Sr2HfTiO6 [I4/m, #87] by PBE+U (remark: doubtful) => orientationally averaged effective hole mass (harmonic average) 2.021 m_0
Ga3P2As [Imm2], (100) surface, 5.8 Å film by PBEsol => average distance from each atom to its closest neighbor 2.356 Å, slab thickness between the outermost nuclei 4.462 Å, shortest interatomic distance d_min 2.323 Å
HfZr4C2N3 [C2/m, #12], V_Zr^0 defect (site 2 of 2), calculated in a cell of 30 atoms by PBE => density of states within about 0.4 eV of the Fermi energy 0.230 states/eV per atom
B1 HfN, (001) slab, t_film = 6.8 Å by PBE+rVV10L => vacuum work function 2.6 eV; vs lab value: HfN (Fm-3m): work function 3.7 eV
HfTiZr2O8 [I-42m, #121], Ti_Zr^0 defect, 24-atom supercell, referenced to the pure elements by r2SCAN => defect formation enthalpy ΔHf 1.5 eV
fluorite-type PtIn2, V_Pt^0 defect, calculated in a cell of 24 atoms by r2SCAN => density of states within about 0.4 eV of the Fermi energy 0.419 states/eV per atom
BiSb [P2_1/m, #11], (010) slab, t_film = 9.0 Å by PBE => surface energy 0.3 J/m^2
HfTa2C3 [I4/mmm], (001) surface, 20.2 Å film by rev-vdW-DF2 => density of states within about 0.2 eV of the Fermi energy 0.320 states/eV per atom